Simulation summary

Compound, Symmetry, Case, Method, Result
cubic boron nitride, -, "H at an interstitial site paired with C substituting for B (Hᵢ–C_B), C3v-symmetric defect, net charge +1", HSE06 at r2SCAN's lattice, "H-N bond distance at the defect in the 96-site cell with one k-point 1.037 Å; hydrogen–nitrogen contact distance to the closest acceptor in front of the defect's H (supercell of 96 sites, single-k-point sampling) 2.035 Å; C-H bond distance at the defect in the 96-site cell with one k-point 1.263 Å"
hexagonal gallium nitride, -, "H at an interstitial site paired with Li substituting for Ga (Hᵢ–Li_Ga), C3v-symmetric defect, net charge -1", r²SCAN, H–N bond length at the defect 1.012 Å; Li–H bond length at the defect 1.810 Å; net spin magnetic moment 0 μ_B
β-silicon nitride, -, "H at an interstitial site (Hᵢ), charge state +1, C3 symmetry", r²SCAN, H–N bond length at the defect 1.078 Å; H···N distance from the defect H atom to the nearest acceptor it points toward 1.628 Å; net spin magnetic moment 0 μ_B
cubic scandium oxide, Ia3̄, "H at an interstitial site paired with N substituting for O (Hᵢ–N_O), charge state 0, C1 symmetry", r²SCAN, H–N bond length at the defect 1.027 Å; H···O distance from the defect H atom to the nearest acceptor it points toward 1.928 Å; net spin magnetic moment 0 μ_B